Compound & Space group & Method & Formation energy from the elements [eV per atom] \\
\hline
monoclinic Ca$_{3}$SnGe$_{5}$P$_{6}$ & Cm, no. 8 & r2SCAN+rVV10 & -0.51 \\